With r2SCAN+rVV10, we obtain for CsKTl2Te2 (space group P-3m1) an electron density of states mass of 1.7 m_e, an effective density of conduction states at 300 K of 5.6e+19 per cm³, a distance to the next conduction band of 0.65 eV, a hole mass of 0.79 m_e, a hole density of states mass of 2.0 m_e and an effective density of valence states at 300 K of 7.2e+19 per cm³. Calculations on Cs2LiAsBr6 (space group Fm-3m) with r2SCAN+rVV10 yield a volume of 31.1 Å³/atom. With r2SCAN+rVV10, we obtain for HgCr2O7 (space group P32) an electrons per atom (filled shells, Hg 5d) of 9.7, a band centre from the valence band top (filled shells, Hg 5d) of -4.74 eV, an electrons per atom (filled shells, Cr 3d) of 3.9, a band centre from the valence band top (filled shells, Cr 3d) of -3.79 eV, an electrons per atom (filled shells, O 2p) of 4.6 and a band centre from the valence band top (filled shells, O 2p) of -2.43 eV. Calculations on the lanthanum sulfide La3S5 (space group P6_3/mcm, No. 193) with DFT-r2SCAN yield a mean Bader charge (La) of 1.91 e and a mean Bader charge (S) of -1.15 e. Calculations on pseudobrookite-type MgTi2O5 with r2SCAN shifted to the HSE06 gap yield a refractive index at 589 nm (along a) of 2.16, a refractive index at 589 nm (along b) of 2.20 and a refractive index at 589 nm (along c) of 2.10. Measurements on it find a refractive index of 2.19 (at 589 nm, middle principal value). Calculations on Y8CAs4S3 (space group R-3m, No. 166) with DFT-r2SCAN yield a permittivity at 633 nm (ε1) of 6.0 and a permittivity at 633 nm (ε2) of 5.8. With DFT-r2SCAN, we obtain for intermetallic YRhIrGa2 (space group I-4m2, No. 119) a field gradient Vzz (Y) of -8.03 ×10²¹ V/m², a field gradient's asymmetry (Y) of 0.00, a field gradient Vzz (Rh) of 4.35 ×10²¹ V/m², a field gradient's asymmetry (Rh) of 0.00, a field gradient Vzz (Ga) of -2.70 ×10²¹ V/m² and a field gradient's asymmetry (Ga) of 0.55. Calculations on Ag3SiCl2F6 (space group C2/m) with DFT-r2SCAN yield a mean Bader basin volume (Ag) of 18.0 Å³, a mean Bader basin volume (Si) of 2.3 Å³, a mean Bader basin volume (Cl) of 24.0 Å³ and a mean Bader basin volume (F) of 13.1 Å³.